Within r2SCAN+rVV10, BaMgGeS₄ in Fdd2 is found to have a rigidity modulus of 18.4 GPa, a Young modulus of 47.6 GPa, a Poisson's ratio ν of 0.29, a density of 3.32 g/cm³, a K of 37.8 GPa and a universal anisotropy factor A_U of 0.34.
Within DFT (r2SCAN), BaNiPdAs2 in I-4m2 is found to have a Ba 5d projected DOS at the Fermi level (states/eV per Ba atom) of 0.54, a Ni 3d projected DOS at the Fermi level (states/eV per Ni atom) of 1.00, a Pd 4d projected DOS at the Fermi level (states/eV per Pd atom) of 0.42, an As 4s projected DOS at the Fermi level (states/eV per As atom) of 0.031 and an As 4p projected DOS at the Fermi level (states/eV per As atom) of 0.62.